Task: estimate the rev-vdW-DF2 result for I8Pt3 (space group #92).
Answer: energy of a P43212 structure above this one 0.000 eV/atom